Simulation summary

Formula; Space group; System; Functional; Remark; Result
HfZrNb2O8; Cm; -; DFT (LDA); -; near-Fermi-level density of states (DOS, window half-width ≈ 0.4 eV) 0.147 states/eV per atom
Y3NiLiCuAl3; P-62c; +2.4% biaxial strain parallel to (0001); DFT-PBEsol; -; "near-Fermi-level density of states (DOS, window half-width ≈ 0.4 eV) 0.810 states/eV per atom; ΔE vs. the undeformed cell 4.549 meV per atom; average in-plane stress (tensile positive) 1.010 GPa"
Cd2SnS3; Immm; -; LAK; -; near-Fermi-level density of states (DOS, window half-width ≈ 0.4 eV) 0.076 states/eV per atom
La4Ni6Au2SiGe7; I-42m; +1% biaxial strain in the (001) plane; r2SCAN+rVV10; -; "near-Fermi-level density of states (DOS, window half-width ≈ 0.4 eV) 0.529 states/eV per atom; ΔE vs. the undeformed cell 1.638 meV per atom; average in-plane stress (tensile positive) 1.567 GPa"
Y5ScNi2Zn4; C2/m; +2% biaxial strain parallel to (001); HSE12s; -; "near-Fermi-level density of states (DOS, window half-width ≈ 0.4 eV) 0.555 states/eV per atom; ΔE vs. the undeformed cell 6.371 meV per atom; average in-plane stress (tensile positive) 2.416 GPa"
Nb3WFe2; P4/mmm; ferromagnetic (110) planes stacked antiferromagnetically; SCAN; -; "near-Fermi-level density of states (DOS, window half-width ≈ 0.4 eV) 0.874 states/eV per atom; highest spin moment of any atom 1.573 μ_B"
SrMgZnSi2; I-4m2; -; MS2; -; near-Fermi-level density of states (DOS, window half-width ≈ 0.4 eV) 0.227 states/eV per atom
Ti8FeCo3In4; P1; P = 12 GPa; DFT (LDA); -; near-Fermi-level density of states (DOS, window half-width ≈ 0.4 eV) 0.894 states/eV per atom
Fe5Ni6Ge; C2/m; -; HSE12s; -; "near-Fermi-level density of states (DOS, window half-width ≈ 0.4 eV) 0.260 states/eV per atom; near-E_F spin polarization -17.10 %; highest spin moment of any atom 3.527 μ_B"
Pt3Pd2In; Fddd; P = 5 GPa; DFT-PBEsol; -; near-Fermi-level density of states (DOS, window half-width ≈ 0.4 eV) 0.809 states/eV per atom
Sc6Sb4SeS; C2; -; DFT-r2SCAN; -; near-Fermi-level density of states (DOS, window half-width ≈ 0.4 eV) 0.400 states/eV per atom
La3Cu4In4; I-43m; -; DFT-r2SCAN; -; near-Fermi-level density of states (DOS, window half-width ≈ 0.4 eV) 0.451 states/eV per atom
ZrTi3B2; P-1; -0.75% biaxial strain parallel to (100); DFT-HSE06; -; "near-Fermi-level density of states (DOS, window half-width ≈ 0.4 eV) 0.428 states/eV per atom; ΔE vs. the undeformed cell 1.760 meV per atom; average in-plane stress (tensile positive) -2.805 GPa"
SrEu2Al6Ge6; P-31m; -; DFT-r2SCAN; -; "near-Fermi-level density of states (DOS, window half-width ≈ 0.4 eV) 0.957 states/eV per atom; near-E_F spin polarization 90.41 %; highest spin moment of any atom 6.480 μ_B"
Sc4TiMnCu6; P-3m1; -; BEEF-vdW; doubtful; "near-Fermi-level density of states (DOS, window half-width ≈ 0.4 eV) 1.029 states/eV per atom; near-E_F spin polarization -13.21 %; highest spin moment of any atom 3.159 μ_B"
RhMnNi2Se8; C2/m; at 1 GPa; DFT-PBEsol; not the ground state; "near-Fermi-level density of states (DOS, window half-width ≈ 0.4 eV) 0.451 states/eV per atom; near-E_F spin polarization -3.70 %; highest spin moment of any atom 3.260 μ_B"
Ca3Ta2O3S4; P63; -; vdW-DF-cx; doubtful: the average over energy may be far from the value at the Fermi level itself, and can even change the other way; near-Fermi-level density of states (DOS, window half-width ≈ 0.4 eV) 0.272 states/eV per atom
Fe2Ga2O5; P-3m1; spin-unpolarized; rVV10; -; "near-Fermi-level density of states (DOS, window half-width ≈ 0.4 eV) 1.046 states/eV per atom; ΔE relative to the FM-initialized calculation 836.2 meV per Fe atom"
ScSb2; P4/nmm; -; DFT-PBEsol; -; "near-Fermi-level density of states (DOS, window half-width ≈ 0.4 eV) 0.578 states/eV per atom; frequency of the highest optical mode at Γ in the computed cell 219.3 cm-1"
SrPtSbAs; Pm; -; r2SCAN-L; -; near-Fermi-level density of states (DOS, window half-width ≈ 0.4 eV) 0.354 states/eV per atom
V2MoSe6; P1; P1 ordering; r2SCAN+D3(BJ); -; "near-Fermi-level density of states (DOS, window half-width ≈ 0.4 eV) 0.432 states/eV per atom; energy difference ΔE with respect to the C2/m ordered configuration 1.455 meV per atom"
NpNi2; R-3m; -; PBEsol+SOC; -; "near-Fermi-level density of states (DOS, window half-width ≈ 0.4 eV) 1.913 states/eV per atom; highest spin moment of any atom 2.830 μ_B; magnitude of the largest atomic orbital magnetic moment 2.022 μ_B"
LuB12; Fm-3m; -; DFT-HSE06; -; near-Fermi-level density of states (DOS, window half-width ≈ 0.4 eV) 0.064 states/eV per atom
Ti5Co6Cu; Immm; -; DFT-r2SCAN; -; near-Fermi-level density of states (DOS, window half-width ≈ 0.4 eV) 0.841 states/eV per atom